| Crystal | Space group | System | Theory | Remark | Result |
|---|---|---|---|---|---|
| aqueous [Cu(C2H8N2)(H2O)]⁺ | - | trigonal planar, singlet, ligand bound by 2 amine N; ligand, in any protonation state: ethylenediamine | B3LYP-D4/C-PCM with 12 explicit outer waters | - | mean coordination bond length ⟨Cu–N(amine)⟩ 2.103 Å; average Cu–Ow bond distance 1.985 Å; hydrogen-bond number NHB (donor: solute, acceptor: outer waters) 5; number of H-bonds accepted by the solute from the outer waters 1 |
| hexagonal cadmium selenide | - | Mo_i, μi = μi(pure element) for every species | HSE06 | a lower state may be missing; a hybrid suits this metal reservoir poorly; not checked against measurements | formation energy ΔEf with the Fermi level at the center of the bandgap 2.50 eV; equilibrium charge state for a mid-gap Fermi level 3 e; formation energy in the +3 charge state with the Fermi level at the valence band maximum 0.12 eV; formation energy in the +2 charge state with the Fermi level at the valence band maximum 0.95 eV; formation energy in the +1 charge state with the Fermi level at the valence band maximum 2.36 eV |
| diamond-cubic C Σ3 (771)/(113)[1-10] ATGB | - | - | PBEsol | not checked against measurements; a lower structure may exist; may depend on the cell's size | W_sep (work of separation) 8.71 J m-2 |
| SnO2 (P42/mnm) with Sb on 3.12% of the Sn sites (8.6×10²⁰ cm⁻³) | - | periodic array of neutral dopants, at the undoped r2SCAN lattice, no spin-orbit coupling | r²SCAN | not checked against measurements | energy shift of the top of the valence band on doping, with the cores of the host atoms lined up -0.034 eV; valence-band-edge spectral weight after doping 98 %; Sb character of the VBM 0.0 %; dopant-induced CB edge shift (host-core reference) -0.141 eV; conduction-band-edge spectral weight after doping 98 %; Sb character of the CBM 4.2 % |
| an isolated pair of neutral He and Pb atoms | - | lowest electronic state found, spin-unrestricted | scalar-relativistic r2SCAN | - | net number of unpaired electrons at 1.4 Å 2; net number of unpaired electrons at 1.5 Å 2; net number of unpaired electrons at 1.6 Å 2; net number of unpaired electrons at 1.8 Å 2; net number of unpaired electrons at 2 Å 2; net number of unpaired electrons at 2.2 Å 2 |
| amorphous In-Ga oxide (In:Ga = 1:1) | - | In atom (bonded to 5 O; 3.47 Å from the defect) at an O vacancy (charge +2; the missing O was bonded to 1 In and 2 Ga; nearest metals Ga at 2.3 Å, Ga at 2.3 Å, Ga at 2.6 Å, Ga at 2.8 Å and In at 3.1 Å) | r²SCAN | such values missed their lab check, which had only other elements; a learned potential made the glass | ¹¹⁵In quadrupolar coupling constant C_Q 209 MHz; EFG asymmetry parameter η 0.40 |
| clean (10-10) surface of AlN following HF adsorption to a coverage of 6.5 molecules/nm² | - | cell area 0.93 nm² | r2SCAN+rVV10 | from a provisional projection | baseline mean ICOHP per surviving N–Al back bond, prior to modification, surface N that goes on to bond 1 added H -6.81 eV; mean ICOHP per intact N–Al back bond in the modified surface, surface N carrying 1 added H -5.56 eV |
| iPr-dad adsorbed on Ni(111) | - | iPr-dad: 1,4-diisopropyl-1,4-diazabutadiene | detailed balance with unit sticking on r2SCAN+rVV10//rev-vdW-DF2 | the same calculation in rev-vdW-DF2 missed its lab check on binding energies | log10 k_des(200 °C) in s⁻¹ -13.8; log10 k_des(300 °C) in s⁻¹ -8.0; log10 k_des(400 °C) in s⁻¹ -3.9 |
| Ru(CH3NC(CH3)NCH2)(Me-amd)(CO)2 adsorbed on Ru(0001) | - | Me-amd: N,N'-dimethylacetamidinate | RPBE//rev-vdW-DF2 | the same calculation in rev-vdW-DF2 missed its lab check; some starts fell apart, so it may be short-lived | ΔE_form, energy zero set by solid Ru and CH4, NH3, H2O and H2 gases 14.52 eV |
| polar orthorhombic (Pca21) Hf0.5Zr0.5O2 with Al on 18.8% of the cation sites and compensating vacancies on 4.69% of the O sites | - | stress-free, one quasi-random Hf13Zr13Al6O61 cell, single domain, axis 1 the long one and 3 along the polarization as counted from fluorite | PBEsol | not checked against measurements | elastic stiffness constant C44 73 GPa; elastic stiffness constant C55 64 GPa; elastic stiffness constant C66 79 GPa |
| product complex of the gas-phase ligand exchange InCp + AlCl3 → InCl + AlCpCl2 | - | singlet spin state | ωB97X-D3(BJ) | - | distance between the Al and C atoms that become bonded in the reaction 2.23 Å; Mayer bond order of the Al–C bond formed in the reaction 2.18 |
| HfN | Fm-3m | Pt on N's site, rich limits set by the pure elements or spontaneous vacancies, ignoring other compounds | optB86b-vdW on r2SCAN geometries | not checked against measurements | dissolution energy of Pt from bulk Pt (Hf-rich) 2.78 eV; dissolution energy of Pt from bulk Pt (N-rich) 4.44 eV |
| the gas-phase dissociation GeMe3(acac)⁻ → GeMe3⁻ + acac | - | acac: acetylacetonato | ωB97M-V//ωB97X-D3(BJ) | not checked against measurements; the ion is at best metastable | D(0 K) 2.12 eV |
| InGaZnO4 | P2/m | Se on O's site, Ga and Zn ordered in rows, charge +1, spin 1/2, on the O site with 2 Ga and 2 Zn at a mean 2.03 Å, about Cs symmetry, nucleus: Zn with 4 O at 1.90 to 2.03 Å and 1 Se at 2.51 Å, 2.51 Å from the atom with the most spin | HSE06 | this charge is never the stable one; the isotropic part lacks core polarization | isotropic hyperfine coupling constant of ⁶⁷Zn -23.9 MHz; ⁶⁷Zn dipolar hyperfine coupling T (A∥ = a_iso + 2T) 5.32 MHz |
| gas-phase reaction Zr(NCO)4 → Zr(NCO)3 + NCO | - | - | a collision-limit estimate on ωB97M(2)//PBE0-D3(BJ) | not checked against measurements | upper-limit estimate of log10(k∞ / s⁻¹) at T = 200 °C -35.8; upper-limit estimate of log10(k∞ / s⁻¹) at T = 300 °C -26.2; upper-limit estimate of log10(k∞ / s⁻¹) at T = 400 °C -19.4 |
| interstitial B at the Σ5 (210)[001] symmetric tilt grain boundary in CsCl-type RuAl | - | 0.84 solute atoms per nm² | r²SCAN | - | shortest B–Ru interatomic distance 2.03 Å; shortest B–Al interatomic distance 2.28 Å; grain boundary expansion relative to the clean boundary, measured along the boundary normal 0.02 Å |
| Si on the Sc site at the coincidence interface between Al3Sc(111) and Ta-terminated TaN(0001) in the WC structure | - | 1 solute per 0.87 nm², 1:4 surface unit cell match, twist angle 0°, TaN strain -1.6% and -1.6% | r²SCAN | not checked against measurements; an idealized interface, with no sites tried inside the TaN | ΔE_seg for the lowest-energy segregation site, bulk Al3Sc substitutional reference (negative = attractive) -1.18 eV |
| Rh (rhodium metal) | No. 225 | iridium on a rhodium site at a coherent twin boundary (CTB) on (111) | PBEsol on r2SCAN geometries | not checked against measurements | E_seg at the site nearest the fault plane, negative for binding 0.011 eV; minimum segregation energy among sites near the fault, negative if attractive -0.005 eV |
| Ti | P63/mmc | slip by 1/3[-12-10] on (10-10) | r²SCAN | not checked against measurements; this method probably overstates the magnetism | γus (normal relaxation only) 294 mJ/m²; position of the unstable stacking fault as a fraction of the slip vector (normal relaxation only) 0.35; theoretical shear strength from the maximum slope of the γ-surface slip path, with relaxation only perpendicular to the slip plane 4.22 GPa |
| bare Cu(100) surface | - | ordered monolayer of the thiol C12H26S (R-SH → RS* + ½ H2, R = dodecyl), molecular coverage 5.26 nm⁻², 2 per periodic cell | rev-vdW-DF2 | this kind of calculation missed its lab check; without the metal adatoms that real thiolates bind | monolayer height, measured from the uncoated surface's highest atom to the molecules' highest atom with H omitted 15.3 Å |
| *SiH3SiHSiH3 → *SiH3SiH + *SiH3 on the Si-terminated (10-12) facet of TaSi2 | - | - | harmonic transition-state theory on optB88-vdW//rev-vdW-DF2 | the same calculation in rev-vdW-DF2 missed its lab check on barriers; the saddle has no imaginary mode on a rigid slab; the saddle is mainly another motion than the bond's breaking; further bonds break past the saddle | log10 of the backward rate constant in site⁻¹ s⁻¹ at 300 °C and unit coverages 5.2 |
| 3C-SiC:Te (F-43m, [Te] = 3.0×10²¹ cm⁻³, 6.25% of Si sites) | - | periodically doped with neutral impurities, r2SCAN cell parameters from before doping, excluding SOC | HSE06 on r2SCAN geometries | this method missed its lab check; the Fermi level is uncertain | Fermi level position above the VBM 3.365 eV |
| isolated neutral Ar–Rh atom pair | - | lowest-energy electronic state found | scalar-relativistic r2SCAN | - | highest occupied molecular orbital (HOMO) energy at r = 0.6 Å -3.74 eV; highest occupied molecular orbital (HOMO) energy at r = 0.7 Å -4.20 eV; highest occupied molecular orbital (HOMO) energy at r = 0.8 Å -5.09 eV; highest occupied molecular orbital (HOMO) energy at r = 0.9 Å -5.49 eV; highest occupied molecular orbital (HOMO) energy at r = 1 Å -5.80 eV; highest occupied molecular orbital (HOMO) energy at r = 1.1 Å -5.38 eV |
| 4H-SiC (P63mc) with As on 6.25% of the C sites (3.0×10²¹ cm⁻³) | - | periodic array of neutral dopants, site beside 4 Si (hexagonal), at the undoped r2SCAN lattice, site symmetry 3m, no spin-orbit coupling | LAK on r2SCAN geometries | not checked against measurements; another form is close in energy, and other methods may prefer it; its carriers are neither clearly free nor bound; the conduction band edge is ill-defined | doping-induced energy shift of the bottom level of the split CB edge manifold -1.777 eV; spectral weight of the lowest sublevel of the split CBM 14 %; shift with doping of the next-to-lowest level of the split conduction band minimum (CBM) -0.261 eV; spectral weight carried by the second-lowest level arising from the conduction-band-edge splitting 15 %; doping-induced shift of the third-lowest CBM sublevel 0.015 eV; spectral weight of the third-lowest level into which the conduction band edge splits 44 % |
| gas-phase ion-pair formation e⁻ + RhCp(CO)(PF3) → RhCp(PF3)⁻ + CO⁺ + e⁻ | - | - | PBE0-D3(BJ)//ωB97X-D3(BJ) | not checked against measurements | Eth (thermochemical, 0 K) 14.76 eV |
| a-InGaZnO (In:Ga:Zn = 1:4:1) | - | O atom (bonded to 2 In, 1 Ga and 1 Zn; 3.58 Å from the defect) at an O vacancy holding one H (charge -1; as H on metal; the missing O was bonded to 1 In and 2 Ga; nearest metals Ga at 1.4 Å, In at 1.9 Å, Ga at 2.1 Å, In at 3.4 Å and Ga at 3.5 Å) | r²SCAN | not checked against measurements; a learned potential made the glass; metals trap two of the electrons, and in HSE06 such forms are almost never as stable as charge +1; without the cell's charged background, about 0.2 eV higher per unit of positive charge; with the core hole its sign may differ | initial-state oxygen 1s core-electron binding energy minus its mean value in the film without defects -0.09 eV; initial-state oxygen 1s core-electron binding energy minus that of the same atom without the defect -0.32 eV |
| a-InGaZnO (In:Ga:Zn = 5:1:6) | - | O atom (bonded to 2 In and 1 Zn at 1.98 to 2.08 Å), non-defective cell, melt-quench realization 3 | r2SCAN with semicore states | such values missed their lab check; a learned potential made the glass | ¹⁷O quadrupolar coupling constant C_Q 5.11 MHz |
| L12 scandium trialuminide | No. 221 | Ge_Al | RPBE | not checked against measurements | lowest principal elastic dipole moment (positive sign: defect expands the lattice) -0.4 eV; intermediate eigenvalue of the elastic dipole tensor (positive for lattice expansion) -0.4 eV; P1 (elastic dipole principal values ordered P1 ≥ P2 ≥ P3, positive for dilatation of the crystal) 1.1 eV |
| beta-silicon nitride | - | Al_Si-C_Si pair, charge 0, spin 1/2, about C1 symmetry, nucleus: N with 2 Si at 1.71 Å and 1 Al at 1.84 Å, 2.71 Å from the atom with the most spin | HSE06 | - | local p-channel spin population (PAW-sphere projection) 0.089 electrons |
| ML WS2/ML Ga2S3 vdW heterostructure (Ga2S3 in the polar α-In2Se3 phase) | - | 2×2 on √3×√3 cells, rotated by 30°, the polar layer strained to fit, as the polar layer's dipole switches from away from WS2 to toward it | rev-vdW-DF2 | not checked against measurements | energy difference per unit area (final minus initial) 0.76 meV Å⁻²; change in the vacuum electrostatic potential offset V_top − V_bottom 2.645 V; change in the WS2 valence band edge measured from the polar layer's valence band edge -1.285 eV; CBO change (WS2 minus polar layer) -1.270 eV; change in the atom-averaged electrostatic potential difference V(WS2) − V(polar layer) 1.276 V |
| Ir lattice-matched in-plane to an Mo(100) substrate | - | - | RPBE | the same calculation in r2SCAN+rVV10 missed its lab check on wetting | incremental formation energy per atom of layer 1 vs. unstrained bulk metal (negative values indicate wetting) -0.57 eV; layer 2 addition energy per atom, relative to the equilibrium bulk metal 0.75 eV; layer 3 addition energy per atom, relative to the equilibrium bulk metal 0.56 eV; excess surface energy of the monolayer-covered substrate over the bare substrate, bulk-metal reference -0.91 J m-2; energy released per atom on forming the first monolayer from free gas-phase atoms (positive if exothermic) 7.10 eV; energy of the substrate-capped first monolayer relative to the uncapped overlayer, per film atom 0.81 eV |
| reaction CpH* → (Cp)* + H* on Ni/Si-terminated NiSi(010) (axes b < a < c) | - | - | rev-vdW-DF2 | this method missed its lab check | ETS − EIS, with the adsorbed reactant as initial state 0.95 eV; saddle-point energy with respect to the gaseous reactant -1.37 eV |